Simulation summary

A free-standing 0.46 nm thick (111) film of W in Im-3m (5 atomic layers, 300 K, current along [10-1]) was studied in r²SCAN (remark: not checked against measurements; very sensitive to the Fermi level), where its ballistic conductance per width equals 2.08 G₀/nm, its ballistic conductance per cross-sectional area equals 0.352 ×10¹⁵ S/m², its ratio to the bulk's ballistic conductance per area equals 0.444 and its ratio to the bulk's conductivity (at the same constant relaxation time) equals 0.182.
Within PBEsol + non-self-consistent spin-orbit coupling on rescaled r²SCAN geometries, a suspended (0001)-oriented film, 0.55 nm in thickness, of hexagonal Pd₂Si in P6̄2m (3 atomic layers thick, each surface Pd/Si-terminated and cut 1.75 Å above the underlying Pd/Si layer, T = 300 K, current in the [112̄0] direction) (remark: not checked against measurements) is found to have a ballistic conductance per width (Fermi level shifted by -0.2 eV) of 2.63 G₀/nm, a ballistic conductance per width (Fermi level shifted by -0.1 eV) of 3.37 G₀/nm, a ballistic conductance per width (Fermi level shifted by +0.1 eV) of 6.34 G₀/nm and a ballistic conductance per width (Fermi level shifted by +0.2 eV) of 6.22 G₀/nm.
A free-standing 0.45 nm thick (112) film of NbAs in I41md (4 atomic layers, unlike faces with the top one Nb-terminated, 300 K, current along [1-10]) was studied in RPBE on rescaled r²SCAN geometries (remark: not checked against measurements; gapped, so only thermal carriers conduct and the value is very unsure), where its ballistic conductance per width equals 0.127 G₀/nm, its ballistic conductance per cross-sectional area equals 0.0216 ×10¹⁵ S/m², its ratio to the bulk's ballistic conductance per area equals 0.359 and its ratio to the bulk's conductivity (at the same constant relaxation time) equals 0.134.
A suspended (101̄0)-oriented film, 0.76 nm in thickness, of hexagonal TaN in P6̄m2 ([0001] transport at 300 K, 6 atomic planes, top and bottom surfaces differ, upper one terminated by Ta) was studied in PBEsol on rescaled r²SCAN geometries (remark: not checked against measurements), where its ballistic conductance per width equals 4.22 G₀/nm, its ballistic conductance per cross-sectional area equals 0.431 ×10¹⁵ S/m², its ratio to the bulk's ballistic conductance per area equals 13.5 and its ratio to the bulk's conductivity (at the same constant relaxation time) equals 14.3.
Within PBEsol on rescaled r²SCAN geometries, a free-standing 0.41 nm thick (110) film of Ir in Fm-3m (3 atomic layers, 300 K, current along [001]) (remark: not checked against measurements) is found to have a ballistic conductance per width (Fermi level shifted by -0.2 eV) of 5.71 G₀/nm, a ballistic conductance per width (Fermi level shifted by -0.1 eV) of 5.47 G₀/nm, a ballistic conductance per width (Fermi level shifted by +0.1 eV) of 11.4 G₀/nm and a ballistic conductance per width (Fermi level shifted by +0.2 eV) of 10.7 G₀/nm.
Within r²SCAN, a suspended (111)-oriented film, 1.15 nm in thickness, of cubic Ta in Im3̄m (12 ML, T = 300 K, I ∥ [12̄1]) (remark: not checked against measurements; magnetic here, unlike the bulk, perhaps spuriously; functionals differ widely on its moments) is found to have a ballistic conductance per width of 5.82 G₀/nm, a ballistic conductance per cross-sectional area of 0.394 ×10¹⁵ S/m², a ratio to the bulk's ballistic conductance per area of 0.229, a ratio to the bulk's conductivity (at the same constant relaxation time) of 0.0881 and a share of the ballistic conductance in the better-conducting spin channel of 50 %.
A free-standing 1.1 nm thick (100) film of CoSi in P213 (20 atomic layers, both faces Co/Si-terminated and cut 0.87 Å above the next Co/Si layer, with 5.2 O atoms/nm² adsorbed in an ordered layer on the top face, 300 K, current along the more conductive in-plane <100> axis) was studied in PBEsol on rescaled r²SCAN geometries (remark: not checked against measurements), where its ballistic conductance per width equals 3.65 G₀/nm, its ballistic conductance per cross-sectional area equals 0.258 ×10¹⁵ S/m², its ratio to the bulk's ballistic conductance per area equals 3.41, its ratio to the bulk's conductivity (at the same constant relaxation time) equals 2.32 and its share of the ballistic conductance in the majority spin channel equals 47 %.
Within PBEsol on rescaled r²SCAN geometries, a suspended (110)-oriented film, 1.13 nm in thickness, of cubic CoSi₂ in Fm3̄m (6 layers of atoms, upper face decorated with ordered oxygen adatoms (5 nm⁻²), J ∥ [11̄0], T = 300 K) (remark: not checked against measurements) is found to have a ballistic conductance per width of 8.85 G₀/nm, a ballistic conductance per cross-sectional area of 0.609 ×10¹⁵ S/m², a ratio to the bulk's ballistic conductance per area of 0.757, a ratio to the bulk's conductivity (at the same constant relaxation time) of 0.495 and a ratio to the clean film's ballistic conductance (along the same crystal direction) of 0.922.
A suspended (110)-oriented film, 1.3 nm in thickness, of cubic ScAl₃ in Pm3̄m (9 atomic layers, Al-terminated on both sides, T = 300 K, transport along [001]) was studied in r²SCAN (remark: not checked against measurements), where its ballistic conductance per width equals 10.4 G₀/nm, its ballistic conductance per cross-sectional area equals 0.621 ×10¹⁵ S/m², its ratio to the bulk's ballistic conductance per area equals 1.07 and its ratio to the bulk's conductivity (at the same constant relaxation time) equals 0.799.
A suspended (111)-oriented film, 3.1 nm in thickness, of cubic Au in Fm3̄m (13 ML, T = 300 K, I ∥ [12̄1]) was studied in RPBE on rescaled r²SCAN geometries (remark: not checked against measurements), where its ballistic conductance per width equals 32.7 G₀/nm, its ballistic conductance per cross-sectional area equals 0.804 ×10¹⁵ S/m², its ratio to the bulk's ballistic conductance per area equals 0.962 and its ratio to the bulk's conductivity (at the same constant relaxation time) equals 0.952.
Within r²SCAN, a suspended (100)-oriented film, 0.66 nm in thickness, of tetragonal TaP in I4₁md (4 ML, T = 300 K, I ∥ [010]) (remark: not checked against measurements) is found to have a ballistic conductance per width of 2.81 G₀/nm, a ballistic conductance per cross-sectional area of 0.327 ×10¹⁵ S/m², a ratio to the bulk's ballistic conductance per area of 6.41 and a ratio to the bulk's conductivity (at the same constant relaxation time) of 3.10.
Within RPBE on rescaled r²SCAN geometries, a suspended (0001)-oriented film, 1.75 nm in thickness, of hexagonal MoP in P6̄m2 (thickness 11 atomic layers, two Mo-terminated surfaces, plus an ordered top-side O adlayer, areal density 5.5 at./nm², T = 300 K, I ∥ [11̄00]) (remark: not checked against measurements) is found to have a ballistic conductance per width (Fermi level shifted by -0.2 eV) of 12.3 G₀/nm, a ballistic conductance per width (Fermi level shifted by -0.1 eV) of 12.3 G₀/nm, a ballistic conductance per width (Fermi level shifted by +0.1 eV) of 12.0 G₀/nm and a ballistic conductance per width (Fermi level shifted by +0.2 eV) of 12.1 G₀/nm.
Within r²SCAN on rescaled PBEsol geometries, a suspended (100)-oriented film, 1.27 nm in thickness, of cubic AlCo in Pm3̄m (9 atomic layers, Al-terminated on both sides, T = 300 K, transport along [010]) (remark: not checked against measurements) is found to have a ballistic conductance per width of 10.1 G₀/nm, a ballistic conductance per cross-sectional area of 0.617 ×10¹⁵ S/m², a ratio to the bulk's ballistic conductance per area of 1.48, a ratio to the bulk's conductivity (at the same constant relaxation time) of 1.60 and a share of the ballistic conductance in the majority spin channel of 72 %.
Within PBEsol + non-self-consistent spin-orbit coupling on rescaled r²SCAN geometries, a suspended (100)-oriented film, 1.9 nm in thickness, of cubic RuSi in Pm3̄m (13 atomic layers, Si-terminated on both sides, T = 300 K, transport along [011]) (remark: not checked against measurements) is found to have a ballistic conductance per width (Fermi level shifted by -0.2 eV) of 13.8 G₀/nm, a ballistic conductance per width (Fermi level shifted by -0.1 eV) of 15.1 G₀/nm, a ballistic conductance per width (Fermi level shifted by +0.1 eV) of 13.9 G₀/nm and a ballistic conductance per width (Fermi level shifted by +0.2 eV) of 12.0 G₀/nm.
A free-standing 1.7 nm thick (001) film of TiSi2 in Fddd (with a the shortest axis and c the longest, 8 atomic layers, 300 K, current along [100]) was studied in r²SCAN (remark: not checked against measurements), where its ballistic conductance per width (Fermi level shifted by -0.2 eV) equals 11.3 G₀/nm, its ballistic conductance per width (Fermi level shifted by -0.1 eV) equals 11.5 G₀/nm, its ballistic conductance per width (Fermi level shifted by +0.1 eV) equals 12.5 G₀/nm and its ballistic conductance per width (Fermi level shifted by +0.2 eV) equals 14.1 G₀/nm.
A free-standing 0.72 nm thick (100) film of NiAl in Pm-3m (5 atomic layers, both faces Al-terminated, with 6.1 F atoms/nm² adsorbed in an ordered layer on the top face, 300 K, current along [010]) was studied in PBEsol on rescaled r²SCAN geometries (remark: not checked against measurements), where its ballistic conductance per width (Fermi level shifted by -0.2 eV) equals 8.96 G₀/nm, its ballistic conductance per width (Fermi level shifted by -0.1 eV) equals 7.82 G₀/nm, its ballistic conductance per width (Fermi level shifted by +0.1 eV) equals 8.72 G₀/nm and its ballistic conductance per width (Fermi level shifted by +0.2 eV) equals 8.88 G₀/nm.
A free-standing 2.37 nm thick (100) film of Mo in Im-3m (15 atomic layers, 300 K, current along [011]) was studied in RPBE on rescaled r²SCAN geometries (remark: not checked against measurements), where its ballistic conductance per width equals 24.7 G₀/nm, its ballistic conductance per cross-sectional area equals 0.804 ×10¹⁵ S/m², its ratio to the bulk's ballistic conductance per area equals 0.688 and its ratio to the bulk's conductivity (at the same constant relaxation time) equals 0.417.
Within RPBE on rescaled r²SCAN geometries, a suspended (0001)-oriented film, 0.43 nm in thickness, of hexagonal WC in P6̄m2 (3 atomic layers, W-terminated on both sides, T = 300 K, transport along [112̄0]) (remark: not checked against measurements; very sensitive to the Fermi level) is found to have a ballistic conductance per width of 2.96 G₀/nm, a ballistic conductance per cross-sectional area of 0.535 ×10¹⁵ S/m², a ratio to the bulk's ballistic conductance per area of 1.95 and a ratio to the bulk's conductivity (at the same constant relaxation time) of 2.24.
Within RPBE on rescaled r²SCAN geometries, a free-standing 0.77 nm thick (100) film of NiSi in Pnma (12 atomic layers, both faces Si-terminated and cut 0.87 Å above the next Ni layer, 300 K, current along [010]) (remark: not checked against measurements) is found to have a ballistic conductance per width of 6.30 G₀/nm, a ballistic conductance per cross-sectional area of 0.626 ×10¹⁵ S/m², a ratio to the bulk's ballistic conductance per area of 1.11 and a ratio to the bulk's conductivity (at the same constant relaxation time) of 0.717.
Within r²SCAN, a suspended (110)-oriented film, 0.63 nm in thickness, of cubic AlRu in Pm3̄m (3 layers of atoms, upper face decorated with ordered nitrogen adatoms (7.9 nm⁻²), J ∥ [11̄0], T = 300 K) (remark: not checked against measurements) is found to have a ballistic conductance per width of 3.25 G₀/nm, a ballistic conductance per cross-sectional area of 0.398 ×10¹⁵ S/m², a ratio to the bulk's ballistic conductance per area of 0.292, a ratio to the bulk's conductivity (at the same constant relaxation time) of 0.157 and a ratio to the clean film's ballistic conductance (along the same crystal direction) of 0.464.
Within PBEsol on rescaled r²SCAN geometries, a suspended (111)-oriented film, 0.41 nm in thickness, of cubic Cu in Fm3̄m (2 ML, T = 300 K, I ∥ [101̄]) (remark: not checked against measurements) is found to have a ballistic conductance per width (Fermi level shifted by -0.2 eV) of 6.18 G₀/nm, a ballistic conductance per width (Fermi level shifted by -0.1 eV) of 6.83 G₀/nm, a ballistic conductance per width (Fermi level shifted by +0.1 eV) of 7.24 G₀/nm and a ballistic conductance per width (Fermi level shifted by +0.2 eV) of 7.48 G₀/nm.
A free-standing 0.4 nm thick (010) film of Ru2Si in Pnma (2 atomic layers, 300 K, current along [001]) was studied in PBEsol on rescaled r²SCAN geometries (remark: not checked against measurements; very sensitive to the Fermi level), where its ballistic conductance per width equals 1.75 G₀/nm, its ballistic conductance per cross-sectional area equals 0.340 ×10¹⁵ S/m², its ratio to the bulk's ballistic conductance per area equals 0.621 and its ratio to the bulk's conductivity (at the same constant relaxation time) equals 0.443.
A suspended (101)-oriented film, 0.59 nm in thickness, of tetragonal WSi₂ in I4/mmm (6-atomic-layer slab, both surfaces Si-terminated, unrelaxed spacing of 0.99 Å to the subsurface W layer, T = 300 K, transport along [010]) was studied in PBEsol + non-self-consistent spin-orbit coupling on rescaled r²SCAN geometries (remark: not checked against measurements), where its ballistic conductance per width equals 6.40 G₀/nm, its ballistic conductance per cross-sectional area equals 0.835 ×10¹⁵ S/m², its ratio to the bulk's ballistic conductance per area equals 6.36 and its ratio to the bulk's conductivity (at the same constant relaxation time) equals 3.23.
A suspended (0001)-oriented film, 1.71 nm in thickness, of hexagonal Ru in P6₃/mmc (8 layers of atoms, upper face decorated with ordered nitrogen adatoms (7.9 nm⁻²), J ∥ [112̄0], T = 300 K) was studied in r²SCAN (remark: not checked against measurements), where its ballistic conductance per width equals 25.6 G₀/nm, its ballistic conductance per cross-sectional area equals 1.16 ×10¹⁵ S/m², its ratio to the bulk's ballistic conductance per area equals 0.797, its ratio to the bulk's conductivity (at the same constant relaxation time) equals 0.550 and its ratio to the clean film's ballistic conductance (along the same crystal direction) equals 0.768.
Within PBEsol + non-self-consistent spin-orbit coupling on rescaled r²SCAN geometries, a suspended (110)-oriented film, 1.06 nm in thickness, of cubic AlIr in Pm3̄m (5 layers of atoms, upper face decorated with ordered oxygen adatoms (7.9 nm⁻²), J ∥ [001], T = 300 K) (remark: not checked against measurements) is found to have a ballistic conductance per width (Fermi level shifted by -0.2 eV) of 9.80 G₀/nm, a ballistic conductance per width (Fermi level shifted by -0.1 eV) of 9.85 G₀/nm, a ballistic conductance per width (Fermi level shifted by +0.1 eV) of 9.76 G₀/nm and a ballistic conductance per width (Fermi level shifted by +0.2 eV) of 9.43 G₀/nm.
A suspended (110)-oriented film, 0.57 nm in thickness, of tetragonal Al₂Cu in I4/mcm (5 atomic planes, both surfaces truncated at the Al plane 1.35 Å above the next Al plane, current in the [001] direction at 300 K) was studied in RPBE on rescaled r²SCAN geometries (remark: not checked against measurements), where its ballistic conductance per width (Fermi level shifted by -0.2 eV) equals 4.45 G₀/nm, its ballistic conductance per width (Fermi level shifted by -0.1 eV) equals 5.48 G₀/nm, its ballistic conductance per width (Fermi level shifted by +0.1 eV) equals 6.80 G₀/nm and its ballistic conductance per width (Fermi level shifted by +0.2 eV) equals 7.04 G₀/nm.
A suspended (101)-oriented film, 0.59 nm in thickness, of tetragonal MoSi₂ in I4/mmm (6-atomic-layer slab, both surfaces Si-terminated, unrelaxed spacing of 0.99 Å to the subsurface Mo layer, T = 300 K, transport along [11̄1̄]) was studied in RPBE on rescaled r²SCAN geometries (remark: not checked against measurements), where its ballistic conductance per width (Fermi level shifted by -0.2 eV) equals 5.07 G₀/nm, its ballistic conductance per width (Fermi level shifted by -0.1 eV) equals 4.85 G₀/nm, its ballistic conductance per width (Fermi level shifted by +0.1 eV) equals 4.63 G₀/nm and its ballistic conductance per width (Fermi level shifted by +0.2 eV) equals 4.82 G₀/nm.
A free-standing 1 nm thick (111) film of Co in Fm-3m (5 atomic layers, 300 K, current along [1-21]) was studied in r²SCAN on rescaled PBEsol geometries (remark: not checked against measurements; a lower magnetic state may have been missed), where its ballistic conductance per width (Fermi level shifted by -0.2 eV) equals 14.7 G₀/nm, its ballistic conductance per width (Fermi level shifted by -0.1 eV) equals 14.5 G₀/nm, its ballistic conductance per width (Fermi level shifted by +0.1 eV) equals 15.0 G₀/nm and its ballistic conductance per width (Fermi level shifted by +0.2 eV) equals 14.7 G₀/nm.
Within r²SCAN, a suspended (111)-oriented film, 1.15 nm in thickness, of cubic Al in Fm3̄m (5 ML, T = 300 K, I ∥ [101̄]) (remark: not checked against measurements) is found to have a ballistic conductance per width (Fermi level shifted by -0.2 eV) of 20.5 G₀/nm, a ballistic conductance per width (Fermi level shifted by -0.1 eV) of 21.0 G₀/nm, a ballistic conductance per width (Fermi level shifted by +0.1 eV) of 20.9 G₀/nm and a ballistic conductance per width (Fermi level shifted by +0.2 eV) of 20.9 G₀/nm.
A suspended (110)-oriented film, 2.95 nm in thickness, of cubic AlRh in Pm3̄m (14 ML, T = 300 K, I ∥ [001]) was studied in PBEsol + non-self-consistent spin-orbit coupling on rescaled r²SCAN geometries (remark: not checked against measurements), where its ballistic conductance per width equals 19.1 G₀/nm, its ballistic conductance per cross-sectional area equals 0.502 ×10¹⁵ S/m², its ratio to the bulk's ballistic conductance per area equals 1.05 and its ratio to the bulk's conductivity (at the same constant relaxation time) equals 0.893.
Within r²SCAN, a suspended (100)-oriented film, 1.22 nm in thickness, of cubic AlPt in P2₁3 (at 300 K, transport along the better-conducting in-plane <100> axis, 10 atomic layers thick, two Al/Pt surfaces each cut 0.92 Å above the adjacent Al/Pt layer) (remark: not checked against measurements) is found to have a ballistic conductance per width (Fermi level shifted by -0.2 eV) of 4.76 G₀/nm, a ballistic conductance per width (Fermi level shifted by -0.1 eV) of 4.91 G₀/nm, a ballistic conductance per width (Fermi level shifted by +0.1 eV) of 5.23 G₀/nm and a ballistic conductance per width (Fermi level shifted by +0.2 eV) of 5.63 G₀/nm.
Within PBEsol + non-self-consistent spin-orbit coupling on rescaled r²SCAN geometries, a suspended (111)-oriented film, 1.32 nm in thickness, of cubic Rh in Fm3̄m (6 ML, T = 300 K, I ∥ [12̄1]) (remark: not checked against measurements; functionals differ widely on its moments) is found to have a ballistic conductance per width of 31.2 G₀/nm, a ballistic conductance per cross-sectional area of 1.84 ×10¹⁵ S/m², a ratio to the bulk's ballistic conductance per area of 0.810 and a ratio to the bulk's conductivity (at the same constant relaxation time) of 0.635.